{"compound": "rocksalt CdTe", "method": "r²SCAN+rVV10", "enthalpy of formation [eV atom⁻¹]": -0.40, "expt.": "CdTe (zincblende, F-43m): formation enthalpy -100.5 kJ/mol (298.15 K)"}
{"compound": "InTaN", "space_group": "Cmc21", "method": "r2SCAN", "average volume per atom [A^3/atom]": 16.1}